HSE06 gives TlSr8Cu15O16 [C2/m] an E$_{form}$ of -1.4 eV/atom.